Calculated properties

Calculations on Ca<sub>5</sub>PdAu<sub>4</sub> (P4/mmm) with HSE06 hybrid DFT yield a calculated band gap of 0.0 eV.
Calculations on Ba<sub>2</sub>SnTiO<sub>6</sub> (P4/mmm) (space group Pmm2 prior to optimization) with r2SCAN meta-GGA yield a calculated band gap of 3.0 eV.
Calculations on CsKBi<sub>3</sub> (Fmmm) with HSE06 hybrid DFT yield a calculated band gap of 0.0 eV.
With DFT-LDA, we obtain for Cu<sub>3</sub>BiTe<sub>4</sub> (P-43m) a calculated band gap of 0.0 eV.
Calculations on Pt<sub>4</sub>CoCuAl<sub>6</sub> (I4/mmm) (-0.5% isotropic strain within the (001) plane) with GGA-PBEsol yield a calculated band gap of 0.0 eV.
With HSE06 hybrid DFT, we obtain for BaCa<sub>6</sub> (R-3) a calculated band gap of 0.0 eV.
With MN12-SX, we obtain for 6H-ZnS (P63mc) (+3% uniaxial strain along [11-20], other dimensions held) a calculated band gap of 3.0 eV. Experiment gives unstrained ZnS (6H, P63mc) a band gap of 3.84 eV.
With PBEsol+D3(BJ), we obtain for Na<sub>2</sub>Hg<sub>2</sub>CaBi<sub>2</sub> (R-3m) (+2% isotropic strain within the (0001) plane) a calculated band gap of 0.0 eV.
Calculations on hexagonal tricobalt nitride (-0.5% isotropic strain within the (11-20) plane) with HSE06 hybrid DFT yield a calculated band gap of 0.0 eV.
With GGA-PBEsol, we obtain for NiBiNO (P4/nmm) a calculated band gap of 0.0 eV.
With DD-r²SCANH, we obtain for CBrN (Pmmn) (on the lattice of CIN) a calculated band gap of 9.2 eV.
With GGA-PBEsol, we obtain for MgGa (C2/m) (+1.6% strain applied along the [001] axis) a calculated band gap of 0.0 eV.
With GGA-PBEsol, we obtain for LuAgCuAl (F-43m) a calculated band gap of 0.0 eV.
With HSE06 hybrid DFT, we obtain for SnZrTiSe6 (Cm) a calculated band gap of 0.6 eV.
With HSE06 hybrid DFT, we obtain for Pb<sub>4</sub>AsSbBr<sub>2</sub> (P2/m) a calculated band gap of 0.0 eV.
With r²SCAN+rVV10, we obtain for carbon disulfide (CS<sub>2</sub>) (Pbcn) a calculated band gap of 3.1 eV.